Calculations on the etch step *RhF2 + *F → RhF3(g) (the Rh is an adatom, and takes F from the terrace) on Rh(111) with 4.0 F per nm² on its terrace (0.99 nm² cell) with RPBE//r²SCAN+rVV10 (remark: not checked against measurements; its electronic state is in doubt; r2SCAN+rVV10's magnetism here may be an artefact) yield an E_a of 0.42 eV and a reverse activation barrier relative to an intermediate of 0.04 eV.
Calculations on the reaction Si3H8(g) + H* → SiH3* + Si2H6(g) (exchange with a surface group; the molecule's Si atom gives one of its own H atoms to the leaving group, and takes the surface's) at a surface Si atom at a step's edge on hydrogen-terminated Si(001)-2×1 surface with SB steps in the non-rebonded configuration (4.73 nm² cell) with rev-vdW-DF2//r²SCAN+rVV10 (remark: not checked against measurements) yield an activation barrier from the adsorbed state of 1.53 eV, an E_TS − E(separated reactants) of 1.16 eV, a reverse barrier height with respect to the products in their adsorbed state of 1.53 eV and an effective energy barrier including the desorption step (largest climb from any state to any later state) of 1.54 eV.
Calculations on the reaction [C6H17N2Si]* + Mo(NMe2)4 → NMe2* + [C6H17N2Si]Mo(NMe2)3* (Mo(NMe2)4 = tetrakis(dimethylamido)molybdenum) at a full inhibitor layer of bis(dimethylamino)dimethylsilane (bound by SiMe2(NMe2)2 → SiC6H17N2* + ½ H2; 2.0 per nm²) on clean Mo(110) (1.54 nm² cell) with optB88-vdW//r²SCAN+rVV10 (remark: not checked against measurements; a structure isn't fully relaxed; from a constrained structure, not a true saddle; its electronic state is in doubt) yield an E_a from the adsorbed state of 3.70 eV.
With DD-r²SCAN, we obtain for V_O in alpha-quartz SiO2 (No. 154) (net spin 0 μB at charge +2 and 1 μB at charge +1) (remark: one charge is never the lowest (negative U)) a mass-weighted displacement ΔQ between charge states +2 and +1 of 4.37 amu^½ Å and a maximum atomic displacement between charge states +2 and +1 of 0.64 Å.